First-principles data

1. In3 Te4 [R-3m], uniaxial strain ε = -1.5% along [1-100]: rVV10 DOS within ~0.2 eV of EF 0.270 states/eV per atom, elastic strain energy 1.069 meV per atom, stress along the uniaxial loading direction (positive for tension) -0.729 GPa
2. O5 Os2 [C2/m]: PBEsol DOS within ~0.2 eV of EF 0.355 states/eV per atom, isotropic shear modulus μ (Hill approximation) 53.96 GPa, E_Hill 143.7 GPa, Hill-averaged Poisson ratio 0.332, speed of sound (longitudinal, polycrystalline) 5.026 km/s, transverse elastic wave velocity in the polycrystal 2.521 km/s
3. Pt1 Te2 [P-3m1]: r2SCAN DOS within ~0.2 eV of EF 0.377 states/eV per atom, mean Fermi speed 5.078 10⁵ m/s
4. Ag4 Ca1 Mg2 [I4/mmm]: r2SCAN (remark: doubtful) DOS within ~0.2 eV of EF 0.339 states/eV per atom
5. Co3 Ti4 W1 [P4/mmm]: PBEsol+SOC DOS within ~0.2 eV of EF 0.975 states/eV per atom
6. Se4 Sn2 Ta1 Te2 [C2/m], under biaxial strain of -1% in the (001) plane: HSE06+D3(BJ) DOS within ~0.2 eV of EF 0.207 states/eV per atom, elastic strain energy 1.141 meV per atom, mean biaxial stress (tension positive) -0.763 GPa
7. YMoB4 [P6/mmm]: optB88-vdW DOS within ~0.2 eV of EF 0.302 states/eV per atom
8. Cd1 Sn1 Te2 [R-3m]: HSE06 DOS within ~0.2 eV of EF 0.097 states/eV per atom
9. Sb2 Te3 [I4₁md]: LDA DOS within ~0.2 eV of EF 0.208 states/eV per atom
10. In2 Te1 [C2/m]: HSE06 DOS within ~0.2 eV of EF 0.158 states/eV per atom
11. Pt1 Zn3 [Pmm2]: BEEF-vdW DOS within ~0.2 eV of EF 0.332 states/eV per atom, mean Fermi speed 8.534 10⁵ m/s
12. Cu3Au-type MnNi₃, under biaxial strain of +1.6% in the (001) plane: LDA DOS within ~0.2 eV of EF 1.339 states/eV per atom, mean Fermi speed 2.098 10⁵ m/s, electron spin polarization in an energy window around EF 16.74 %, largest local spin magnetic moment μ_spin 2.938 Bohr magnetons; vs experimental value: unstrained MnNi3 (Pm-3m): ordered moment 3.18 μB (powder, for Mn, ordered, W = 0.905, neutron diffraction)
13. La2 Mg1 [Cmcm]: HSE06 DOS within ~0.2 eV of EF 1.006 states/eV per atom
14. Cd1 Hg1 Mn2 Te4 [P3m1], using the CdHgZn₂Te₄ cell parameters: PBEsol DOS within ~0.2 eV of EF 0.316 states/eV per atom, electron spin polarization in an energy window around EF -73.62 %, largest local spin magnetic moment μ_spin 4.356 Bohr magnetons
15. TiNi2Ge [P63/mmc], on the lattice of ZrNi2Ge: PBEsol DOS within ~0.2 eV of EF 0.835 states/eV per atom
16. Ti3Co2Ir3 [P-62m]: SG4 (remark: doubtful) DOS within ~0.2 eV of EF 0.950 states/eV per atom
17. Ir2Ni [P-3m1], +2% uniaxial strain along [11-20]: PBEsol DOS within ~0.2 eV of EF 1.312 states/eV per atom, mean Fermi speed 3.881 10⁵ m/s, largest local spin magnetic moment μ_spin 0.000 Bohr magnetons, elastic strain energy 7.685 meV per atom, stress along the uniaxial loading direction (positive for tension) 9.098 GPa
18. As4 Cu1 W1 Zn2 [I-42m]: HISS DOS within ~0.2 eV of EF 0.404 states/eV per atom
19. ordered PdGe₀.₅Si₀.₅ [Pmc2₁], using the Ni₂GeSi cell parameters: HSE06 DOS within ~0.2 eV of EF 0.193 states/eV per atom
20. Ir2Al3 [P-3m1]: HSE06 DOS within ~0.2 eV of EF 0.429 states/eV per atom
21. Ga3AlP2Sb2 [P3m1], +2% uniaxial strain along [11-20], other dimensions held: optPBE-vdW DOS within ~0.2 eV of EF 0.060 states/eV per atom, elastic strain energy 2.894 meV per atom, stress along the uniaxial loading direction (positive for tension) 1.849 GPa
22. C3 Si2 Ta1 [Imm2]: BEEF-vdW DOS within ~0.2 eV of EF 0.366 states/eV per atom
23. S1 Zr1 [P4/nmm], under biaxial strain of +2% in the (001) plane: PBEsol DOS within ~0.2 eV of EF 0.630 states/eV per atom, mean biaxial stress (tension positive) 5.526 GPa
24. Co1 Ni1 Zn2 [C2/m]: LDA DOS within ~0.2 eV of EF 0.821 states/eV per atom, mean Fermi speed 3.044 10⁵ m/s, electron spin polarization in an energy window around EF -34.88 %, largest local spin magnetic moment μ_spin 1.100 Bohr magnetons
25. Ag1 Ga2 Ni2 [P-3m1]: r2SCAN-L DOS within ~0.2 eV of EF 0.466 states/eV per atom
26. Ag2 Au3 Cu1 [C2/m], uniaxial strain ε = +3% along [010]: WC DOS within ~0.2 eV of EF 0.279 states/eV per atom
27. C1 N3 Zr4 [Pmmm]: PBEsol DOS within ~0.2 eV of EF 0.315 states/eV per atom, isotropic shear modulus μ (Hill approximation) 170.4 GPa, E_Hill 420.0 GPa, Hill-averaged Poisson ratio 0.232, speed of sound (longitudinal, polycrystalline) 8.221 km/s, transverse elastic wave velocity in the polycrystal 4.856 km/s
28. Al2 Cd1 Te4 [I422]: r2SCAN DOS within ~0.2 eV of EF 0.164 states/eV per atom
29. Au2 Ir1 Zn3 Zr3 [P-62m], using the Zr₃IrNi₂Zn₃ cell parameters: r2SCAN+rVV10 DOS within ~0.2 eV of EF 0.591 states/eV per atom
30. Ce2 O2 Te1 [P-3m1]: PBEsol DOS within ~0.2 eV of EF 2.321 states/eV per atom, electron spin polarization in an energy window around EF 91.86 %, isotropic shear modulus μ (Hill approximation) 53.42 GPa, E_Hill 134.6 GPa, elastic stiffness constant C11 158.1 GPa, elastic stiffness constant C12 62.98 GPa
31. Ga1 Ge1 Ru4 Zn2 [P4/mmm]: optB88-vdW DOS within ~0.2 eV of EF 1.125 states/eV per atom
32. Cr1 Rh5 [Cmmm]: LDA DOS within ~0.2 eV of EF 0.994 states/eV per atom, electron spin polarization in an energy window around EF 18.13 %, largest local spin magnetic moment μ_spin 0.811 Bohr magnetons